{"formula": "Al3InAu2Ca2", "sg": "Cm, No. 8", "xc": "r²SCAN", "elastic constant C46 [GPa]": 0.7}
{"formula": "MgCr3S6O24", "sg": "R3, No. 146", "xc": "r2SCAN+U", "elastic constant C11 [GPa]": 107, "elastic constant C12 [GPa]": 16.0, "elastic constant C13 [GPa]": 39.7, "elastic constant C33 [GPa]": 97.1, "elastic constant C44 [GPa]": 51.2, "elastic constant C14 [GPa]": -6.8}